First-principles data

Q: What does PBEsol on HSE06 geometries give for a defect pair of yttrium at the zirconium position and chlorine at the oxygen position in monoclinic zirconium(IV) oxide in P21/c, monoclinic (charge -1, spin 1/2, on the O site with 3 Zr at a mean 2.09 Å, about C1 symmetry, nucleus: Cl with 2 Zr at 2.44 to 2.46 Å, 3 O at 2.62 to 2.75 Å and 1 Y at 2.67 Å, part of the defect, 2.46 Å from the atom with the most spin) (remark: the sign means little, as η is near 1)?
A: The ³⁵Cl NQCC is -11.5 MHz.